First-principles data

formula, symmetry, system, method, result
CrUO6, "C2, #5", -, r2SCAN+U, density 4.47 g/cm³; energy above competing phases -26 meV/atom
C20Sb3O2F5, "P1, #1", -, r2SCAN+rVV10, energy of formation -0.69 eV per atom
GaAl2BC, "P6_3/mmc, #194", -, DFT-r2SCAN, volume 12.3 Å³ per atom
MoFeP, "Pnma, #62", -, DFT-r2SCAN, bulk modulus 284 GPa
NiZr4S8, "C2/m, #12", -, DFT-r2SCAN, density 4.26 g/cm³; energy above competing phases 50 meV/atom; cohesive energy 5.55 eV/atom; states at Fermi level 0.31 per eV per atom
rubidium indium selenide (RbInSe2), "C2/c, #15", -, r2SCAN+rVV10, energy to give off solid Se 1.33 eV per Se atom; mass that the first step gives off as Se 11.0 %
TiWOs2B2, "P-62m, #189", spin polarisation off, DFT-r2SCAN, volume 11.7 Å³ per atom
Co5Se4I2, "P-4m2, #115", transition: Néel, "r2SCAN+rVV10 fit to orders, Monte Carlo", Néel temperature by the fit to orders 232 K
elpasolite Rb2KGaF6, -, -, DFT-r2SCAN, electronic permittivity by r2SCAN 2.05
sodium lutetium tetrafluoride (NaLuF4), "P3, #143", -, DFT-HSE06, computed least direct gap 9.62 eV; density 6.41 g/cm³
Tl4MoO5, "R3, #146", -, DFT-r2SCAN, density 6.35 g/cm³; energy above competing phases 63 meV/atom; cohesive energy 4.13 eV/atom
NaBaLa3O6, R-3c, -, r2SCANh, energy of formation -3.13 eV per atom
Li2Ni3MnO8, "R-3m, #166", -, DFT-r2SCAN, volume 9.3 Å³ per atom
LiNbO3-type FeScO3, "R3c, #161", "double counting: following, kelvin: 600", PBEsol+DMFT at 600 K, "magnetic ions' share of the states at the poorer edge of the gap by DMFT, taken as 0 if there is no gap or a wide band sets it 46 %"
Li5CaYbBi3, "I4mm, #107", -, r2SCAN+rVV10, volume 22.8 Å³ per atom
V5IrBe2, "P-4m2, #115", -, DFT-r2SCAN, largest atomic moment 0.49 μB; magnetisation 0.13 T; size of the spin polarisation at Fermi level 13 %; lead of parallel spins over the best other order 12 meV per magnetic atom